{"formula": "intermetallic TiCu3Ag5", "sg": "Imm2, orthorhombic", "xc": "r2SCAN meta-GGA", "remark": "doubtful", "energy of mixing from TiCu8 and TiAg8 in the I4/mmm structure [meV/atom]": 97.01}